Simulation summary

- Co4Ta2Si3Ge (Amm2): r2SCAN DOS within ~0.2 eV of E_F 0.441 states/eV per atom
- TiIrCoPt (F-43m): LDA DOS within ~0.2 eV of E_F 1.495 states/eV per atom, mean Fermi velocity ⟨v_F⟩ 2.000 10⁵ m/s, electron spin polarization in an energy window around E_F -30.09 %, largest local spin magnetic moment μ_spin 0.927 μB
- Mn-Fe-Pd-Ni compound Mn2FePdNi2 (P3m1): PBEsol DOS within ~0.2 eV of E_F 1.161 states/eV per atom, electron spin polarization in an energy window around E_F -19.08 %, largest local spin magnetic moment μ_spin 3.299 μB
- Sr2IrRhZn4 (Amm2): r2SCAN+D3(BJ)-ATM+SOC DOS within ~0.2 eV of E_F 0.500 states/eV per atom
- TiPt8 (I4/mmm): r2SCAN-L DOS within ~0.2 eV of E_F 0.955 states/eV per atom
- Sc3CuO (Cmcm), +2% uniaxial strain along [100]: WC DOS within ~0.2 eV of E_F 0.893 states/eV per atom
- Mo-Pt compound MoPt2 (Immm), +2% biaxial strain in (010), no Poisson relaxation: PBEsol DOS within ~0.2 eV of E_F 0.627 states/eV per atom, mean Fermi velocity ⟨v_F⟩ 5.148 10⁵ m/s, ΔE vs. the undeformed cell 23.48 meV atom⁻¹, average in-plane stress (tensile positive) 11.93 GPa
- Al4SnC2Se (P-6m2): rSCAN DOS within ~0.2 eV of E_F 0.122 states/eV per atom
- Hf6Bi2As (P-62m), on the lattice of Hf6Sb2As: HISS+SOC DOS within ~0.2 eV of E_F 0.482 states/eV per atom
- lead tin zinc telluride (PbSnZn2Te4) (C2/m), lattice fixed to that of CdSnZn2Te4: r2SCAN DOS within ~0.2 eV of E_F 0.236 states/eV per atom
- tin telluride (SnTe3) (P4/nmm): LDA DOS within ~0.2 eV of E_F 0.460 states/eV per atom, modulus of rigidity (Hill average) 15.88 GPa, Young's modulus E in the Hill approximation 43.35 GPa, stiffness matrix element C11 82.94 GPa, stiffness matrix element C12 60.35 GPa, stiffness matrix element C13 28.48 GPa
- yttrium cobalt nickel silicide (Y2CoNi4Si3) (P-4m2): r2SCAN DOS within ~0.2 eV of E_F 0.626 states/eV per atom, electron spin polarization in an energy window around E_F -11.71 %, largest local spin magnetic moment μ_spin 1.935 μB
- Ta-Co-Ni compound TaCo2Ni (I-4m2), [100]–[001] shear strain: +4.5%: HISS DOS within ~0.2 eV of E_F 0.303 states/eV per atom, electron spin polarization in an energy window around E_F -24.38 %, largest local spin magnetic moment μ_spin 2.208 μB
- CsCl-type IrAl: r2SCAN DOS within ~0.2 eV of E_F 0.256 states/eV per atom
- Fe-Ni compound Fe7Ni (Pmmm), -0.75% equibiaxial strain in (001): optPBE-vdW DOS within ~0.2 eV of E_F 1.077 states/eV per atom, electron spin polarization in an energy window around E_F -23.16 %, largest local spin magnetic moment μ_spin 2.626 μB
- LaSc2ZnN (P4/mmm): mBEEF DOS within ~0.2 eV of E_F 0.740 states/eV per atom
- FeCoPdNi (P2/m), -0.5% biaxial strain in the (001) plane: PBEsol DOS within ~0.2 eV of E_F 0.904 states/eV per atom, mean Fermi velocity ⟨v_F⟩ 3.249 10⁵ m/s, electron spin polarization in an energy window around E_F -67.05 %, largest local spin magnetic moment μ_spin 2.789 μB, ΔE vs. the undeformed cell 0.971 meV atom⁻¹, average in-plane stress (tensile positive) -2.373 GPa
- Sr2Zn4GeSi3 (P-4m2): sX-LDA DOS within ~0.2 eV of E_F 0.173 states/eV per atom
- Ta5Nb (P-3m1), +1.5% uniaxial strain along [0001], other dimensions held: r2SCAN DOS within ~0.2 eV of E_F 1.271 states/eV per atom, ΔE vs. the undeformed cell 3.732 meV atom⁻¹, uniaxial stress (tension positive) 4.341 GPa
- ZrS (F-43m): HSE06 DOS within ~0.2 eV of E_F 0.894 states/eV per atom, mean Fermi velocity ⟨v_F⟩ 4.232 10⁵ m/s, structural energy difference relative to the P4/nmm form 586.0 meV atom⁻¹
- tin telluride (SnTe) (P6_3/mmc): r2SCAN DOS within ~0.2 eV of E_F 0.138 states/eV per atom, structural energy difference relative to the I4/mmm form 9.57 meV atom⁻¹, mean Fermi velocity ⟨v_F⟩ 5.777 10⁵ m/s
- Ta-Ti-Cr-Pt compound Ta3TiCr2Pt2 (I4mm), lattice fixed to that of Ta3TiMo2Pt2: PBEsol DOS within ~0.2 eV of E_F 0.860 states/eV per atom
- plutonium sulfide (PuS) (Pm-3m): mBEEF DOS within ~0.2 eV of E_F 0.942 states/eV per atom, mean Fermi velocity ⟨v_F⟩ 1.349 10⁵ m/s, electron spin polarization in an energy window around E_F 99.97 %, largest local spin magnetic moment μ_spin 5.789 μB
- Hf-Cr-Fe compound Hf4CrFe3 (P4/mmm): WC DOS within ~0.2 eV of E_F 0.641 states/eV per atom, electron spin polarization in an energy window around E_F -44.19 %, largest local spin magnetic moment μ_spin 1.380 μB
- In-Al compound InAl2 (P-3m1): vdW-DF-cx DOS within ~0.2 eV of E_F 0.425 states/eV per atom, mean Fermi velocity ⟨v_F⟩ 13.00 10⁵ m/s
- La-Ru-Zn compound LaRuZn (P-62m): r2SCAN DOS within ~0.2 eV of E_F 0.567 states/eV per atom
- manganese iron silicide (MnFe2Si) (Fm-3m), +3% biaxial strain in (001), no Poisson relaxation: MS-B86bl DOS within ~0.2 eV of E_F 0.571 states/eV per atom, mean Fermi velocity ⟨v_F⟩ 1.746 10⁵ m/s, electron spin polarization in an energy window around E_F 99.21 %, largest local spin magnetic moment μ_spin 2.726 μB, average in-plane stress (tensile positive) 12.54 GPa
- V-Ag compound VAg3 (I4/mmm): r2SCAN (remark: not the ground state; doubtful) DOS within ~0.2 eV of E_F 0.751 states/eV per atom, mean Fermi velocity ⟨v_F⟩ 3.113 10⁵ m/s, electron spin polarization in an energy window around E_F 45.85 %
- uranium bismuth nitride (U2BiN2) (I4/mmm), +1.6% equibiaxial strain in (001): HSE06 DOS within ~0.2 eV of E_F 0.480 states/eV per atom, electron spin polarization in an energy window around E_F 57.89 %, largest local spin magnetic moment μ_spin 1.407 μB
- Ta-Re-Ga compound TaRe2Ga (P4/mmm): r2SCAN DOS within ~0.2 eV of E_F 0.735 states/eV per atom, mean Fermi velocity ⟨v_F⟩ 4.644 10⁵ m/s
- Mo2IrO6 (P-3m1), at 7.5 GPa: HSE06 (remark: not the ground state) DOS within ~0.2 eV of E_F 0.115 states/eV per atom, electron spin polarization in an energy window around E_F 7.65 %, largest local spin magnetic moment μ_spin 1.417 μB
- CsNaCd2Sb2 (P-3m1), +3% uniaxial strain along [1-100]: OFR2 DOS within ~0.2 eV of E_F 0.092 states/eV per atom